DFT results

DFT (PBEsol) run on Hf2Au (I4/mmm), (110) surface, 6.8 Å film finished: surface energy = 2.13 J/m²
DFT-LDA run on BaSrCuO3 (Imm2), (010) surface, 6.0 Å film (remark: doubtful: it includes the strain energy of another functional's geometry) finished: surface energy = 1.31 J/m²